{"compound": "layer of SiO2 on top of Si3N4", "system": "Si atom (bonded to 3 N at 1.74 to 1.77 Å and 1 Se at 2.19 Å; bonded to the added Se; 6.0 Å into the amorphous Si3N4 from the other interface) at an N dangling bond (backed by two Si) with Se in place of the N (charge 0; 5.6 Å into the amorphous Si3N4 from the interface) in a stack", "method": "hybrid DFT (HSE06)", "remark": "one small model of the interface", "q_IAO(Si) in the ground state [e]": 1.26}
{"compound": "HfO2/SiO2 bilayer on (001) silicon", "system": "Si atom (bonded to 2 O at 1.63 to 1.64 Å and 2 Si at 2.37 to 2.44 Å; 4.6 Å from the defect's centre; 0.2 Å into the Si from the Si/SiO2 interface at the channel's upper face) at interstitial H (charge +1; 0.9 Å into the Si from the Si/SiO2 interface at the channel's upper face) in a stack", "method": "hybrid DFT (HSE06)", "remark": "one small model of the interface", "q_IAO(Si) in the ground state [e]": 1.10}
{"compound": "HfO2 (monoclinic, (001) orientation) on SiO2 (amorphous)", "system": "Si atom (bonded to 4 O at 1.60 to 1.65 Å; 3.5 Å from the defect's centre; 4.3 Å into the amorphous SiO2 from the other interface) at interstitial H (charge +1; 6.7 Å into the amorphous SiO2 from the interface) in a stack", "method": "hybrid DFT (HSE06)", "remark": "one small model of the interface", "q_IAO(Si) in the ground state [e]": 1.85}